Computed values

compound	system	theory	remark	E_seg of Ge from mid-film, negative = favorable [eV per Ge]
free-standing (101)-oriented anatase TiO₂ film (I41/amd, 6 cation layers thick)	unpassivated slab, 2×1 in-plane supercell, 1 Ge in place of Ti per 39 Å², dopants in the outermost cation plane	LDA on r2SCAN+rVV10 geometries	the same calculation in r2SCAN+rVV10 missed its lab check	0.079
a free-standing (111) film of 6 cation layers cut from polar orthorhombic (Pca21) ZrO2	polar axis c, with 1 × (OH⁻ added on the positive face and H⁺ added on the negative face), doped with 1 Ge for Zr per 46 Å² cell, dopants in the outermost cation layer at the polarization's negative face	r2SCAN+rVV10	this method missed its lab check; includes a lasting rearrangement of the host	-0.516